Simulation summary

underdense amorphous InGaZnO4 of density 4.75 g/cm³, O atom (bonded to 3 In and 1 Zn; 2.72 Å from the defect) at an O vacancy (charge 0; the missing O was bonded to 1 In, 2 Ga and 1 Zn; nearest metals Ga at 1.6 Å, In at 2.1 Å, Ga at 2.2 Å, Zn at 2.5 Å and Ga at 2.9 Å)
functional: r²SCAN
remark: not checked against measurements; a learned potential made the glass; with the core hole its sign may differ
O 1s binding energy shift without final-state effects, relative to the O average in the defect-free film: 0.14 eV
O 1s binding energy shift in the initial-state approximation, relative to the same atom without the defect: 0.04 eV

amorphous In-Ga-Zn-O (In:Ga:Zn = 4:2:3), O atom (bonded to 3 In; 3.62 Å from the defect) at interstitial H (charge -1; as H on metal; nearest metals In at 1.7 Å, In at 2.4 Å, In at 3.1 Å, Zn at 3.3 Å and Zn at 3.6 Å)
functional: r²SCAN
remark: not checked against measurements; a learned potential made the glass; usually not the lowest form at this charge; without the cell's charged background, about 0.2 eV higher per unit of positive charge; with the core hole its sign may differ
O 1s binding energy shift without final-state effects, relative to the O average in the defect-free film: 0.40 eV
O 1s binding energy shift in the initial-state approximation, relative to the same atom without the defect: 0.04 eV

amorphous In-Ga-Zn-O (In:Ga:Zn = 2:1:1), O atom (bonded to 3 In and 1 Ga; 3.57 Å from the defect) at interstitial H (charge -1; as a hydroxyl; nearest metals Ga at 2.5 Å, Ga at 2.6 Å, In at 2.8 Å, Ga at 3.1 Å and Ga at 3.1 Å)
functional: r²SCAN
remark: not checked against measurements; a learned potential made the glass; it may ionize in a larger cell; metals trap two of the electrons, and in HSE06 such forms are almost never as stable as charge +1; includes a lasting rearrangement of the glass; without the cell's charged background, about 0.2 eV higher per unit of positive charge; with the core hole its sign may differ
O 1s binding energy shift without final-state effects, relative to the O average in the defect-free film: 0.24 eV
O 1s binding energy shift in the initial-state approximation, relative to the same atom without the defect: 0.07 eV

amorphous In-Ga-Zn-O (In:Ga:Zn = 5:1:6), O atom (bonded to 1 In and 2 Zn; 3.17 Å from the defect) at an O vacancy (charge 0; the missing O was bonded to 3 In and 1 Zn; nearest metals In at 1.5 Å, Zn at 1.8 Å, In at 2.3 Å, In at 2.9 Å and Zn at 3.3 Å)
functional: r²SCAN
remark: not checked against measurements; a learned potential made the glass; with the core hole its sign may differ
O 1s binding energy shift without final-state effects, relative to the O average in the defect-free film: 0.04 eV
O 1s binding energy shift in the initial-state approximation, relative to the same atom without the defect: 0.08 eV

amorphous In-Ga-Zn-O (In:Ga:Zn = 2:1:3), O atom (bonded to 2 In and 1 Ga; 3.33 Å from the defect) at interstitial H (charge -1; as H on metal; nearest metals Zn at 1.6 Å, Zn at 1.9 Å, Zn at 2.8 Å, Zn at 3.0 Å and In at 3.1 Å)
functional: r²SCAN
remark: not checked against measurements; a learned potential made the glass; the structure isn't a minimum in HSE06; usually not the lowest form at this charge; without the cell's charged background, about 0.2 eV higher per unit of positive charge; with the core hole its sign may differ
O 1s binding energy shift without final-state effects, relative to the O average in the defect-free film: 0.36 eV
O 1s binding energy shift in the initial-state approximation, relative to the same atom without the defect: -0.12 eV

a-GaZnO (Ga:Zn = 1:5), O atom (bonded to 4 Zn; 3.10 Å from the defect) at an O vacancy holding one H (charge -1; as H on metal; the missing O was bonded to 2 Ga and 1 Zn; nearest metals Ga at 1.7 Å, Zn at 1.8 Å, Ga at 2.5 Å, Zn at 3.1 Å and Zn at 3.3 Å)
functional: r²SCAN
remark: not checked against measurements; a learned potential made the glass; metals trap two of the electrons, and in HSE06 such forms are almost never as stable as charge +1; without the cell's charged background, about 0.2 eV higher per unit of positive charge; with the core hole its sign may differ
O 1s binding energy shift without final-state effects, relative to the O average in the defect-free film: -0.20 eV
O 1s binding energy shift in the initial-state approximation, relative to the same atom without the defect: -0.30 eV

glassy In2O3, O atom (neighbours In at 2.13 Å (which has 6 O), In at 2.15 Å (5 O), In at 2.18 Å (6 O), In at 2.43 Å (5 O); 3.04 Å from the defect) at an O vacancy (charge +2; the missing O was bonded to 3 In; nearest metals In at 2.1 Å, In at 2.5 Å, In at 3.3 Å, In at 3.4 Å and In at 3.5 Å)
functional: r²SCAN
remark: not checked against measurements; a learned potential made the glass; includes a lasting rearrangement of the glass; without the cell's charged background, about 0.2 eV higher per unit of positive charge; with the core hole its sign may differ
O 1s binding energy shift without final-state effects, relative to the O average in the defect-free film: 0.53 eV
O 1s binding energy shift in the initial-state approximation, relative to the same atom without the defect: 0.71 eV

amorphous In-Ga oxide (In:Ga = 1:5), O atom (bonded to 1 In and 2 Ga; 2.83 Å from the defect) at an O vacancy holding one H (charge +1; as H on metal; the missing O was bonded to 3 Ga; nearest metals Ga at 1.8 Å, Ga at 1.8 Å, Ga at 2.2 Å, Ga at 3.5 Å and Ga at 3.9 Å)
functional: r²SCAN
remark: not checked against measurements; a learned potential made the glass; without the cell's charged background, about 0.2 eV higher per unit of positive charge; with the core hole its sign may differ
O 1s binding energy shift without final-state effects, relative to the O average in the defect-free film: 0.17 eV
O 1s binding energy shift in the initial-state approximation, relative to the same atom without the defect: 0.26 eV

amorphous In-Ga-Zn-O (In:Ga:Zn = 2:2:1), O atom (bonded to 2 In and 2 Ga; 3.77 Å from the defect) at interstitial H (charge -1; as a hydroxyl; nearest metals Ga at 2.4 Å, Zn at 2.6 Å, Zn at 2.6 Å, In at 2.8 Å and Ga at 2.9 Å)
functional: r²SCAN
remark: not checked against measurements; a learned potential made the glass; it may ionize in a larger cell; metals trap two of the electrons, and in HSE06 such forms are almost never as stable as charge +1; without the cell's charged background, about 0.2 eV higher per unit of positive charge; with the core hole its sign may differ
O 1s binding energy shift without final-state effects, relative to the O average in the defect-free film: 0.35 eV
O 1s binding energy shift in the initial-state approximation, relative to the same atom without the defect: -0.06 eV

amorphous Ga2O3, O atom (bonded to 3 Ga; 3.22 Å from the defect) at interstitial H (charge -1; as H on metal; nearest metals Ga at 1.6 Å, Ga at 2.4 Å, Ga at 2.6 Å, Ga at 2.9 Å and Ga at 2.9 Å)
functional: r²SCAN
remark: not checked against measurements; a learned potential made the glass; the structure isn't a minimum in HSE06; usually not the lowest form at this charge; without the cell's charged background, about 0.2 eV higher per unit of positive charge; with the core hole its sign may differ
O 1s binding energy shift without final-state effects, relative to the O average in the defect-free film: -0.18 eV
O 1s binding energy shift in the initial-state approximation, relative to the same atom without the defect: -0.01 eV

amorphous In-Ga-Zn-O (In:Ga:Zn = 1:2:1), O atom (bonded to 1 In, 1 Ga and 2 Zn; 2.63 Å from the defect) at interstitial H (charge -1; as H on metal; nearest metals Zn at 1.6 Å, In at 2.2 Å, Ga at 2.2 Å, Ga at 3.3 Å and Zn at 3.6 Å)
functional: r²SCAN
remark: not checked against measurements; a learned potential made the glass; usually not the lowest form at this charge; includes a lasting rearrangement of the glass; without the cell's charged background, about 0.2 eV higher per unit of positive charge; with the core hole its sign may differ
O 1s binding energy shift without final-state effects, relative to the O average in the defect-free film: -0.13 eV
O 1s binding energy shift in the initial-state approximation, relative to the same atom without the defect: -0.09 eV

amorphous In-Ga-Zn oxide (In:Ga:Zn = 1:1:4), interstitial H (charge -1; with two electrons trapped on metals)
functional: r²SCAN
remark: not checked against measurements; a learned potential made the glass; without the cell's charged background, about 0.2 eV higher per unit of positive charge; with the core hole its sign may differ; most sites may ionize in a larger cell; some sites aren't minima in HSE06; some sites include a lasting rearrangement of the glass; most sites are probably less stable than at charge +1
site-averaged initial-state chemical shift of the O 1s binding energy (mean for O up to 4 Å from the defect, OH groups excluded, relative to their own defect-free values, 16 defect sites): -0.06 eV
initial-state ΔEB(O 1s) (mean for non-hydroxyl O within 4 Å of the defect, referenced to the same atoms in the defect-free cell, lowest of 16 sites): -0.21 eV
initial-state O 1s binding energy shift (averaged over non-hydroxyl O within 4 Å of the defect, relative to the same atoms in the defect-free structure, maximum of 16 sites): 0.12 eV

a-InZnO (In:Zn = 2:1), O atom (bonded to 4 In; 3.63 Å from the defect) at an O vacancy holding one H (charge -1; as H on metal; the missing O was bonded to 3 In and 1 Zn; nearest metals Zn at 1.8 Å, In at 1.8 Å, In at 2.2 Å, Zn at 2.9 Å and In at 3.2 Å)
functional: r²SCAN
remark: not checked against measurements; a learned potential made the glass; it may ionize in a larger cell; metals trap two of the electrons, and in HSE06 such forms are almost never as stable as charge +1; without the cell's charged background, about 0.2 eV higher per unit of positive charge; with the core hole its sign may differ
O 1s binding energy shift without final-state effects, relative to the O average in the defect-free film: 0.12 eV
O 1s binding energy shift in the initial-state approximation, relative to the same atom without the defect: -0.12 eV